LaPd4In2 (I4/mmm) by DFT-HSE06 (remark: doubtful: it includes the strain energy of another functional's geometry) => formation energy -0.9 eV/atom
wurtzite MnTe, (11-20) surface plane, thickness t = 4.4 Å by DFT-r2SCAN (remark: not the ground state) => largest spin moment on one atom 4.479 μB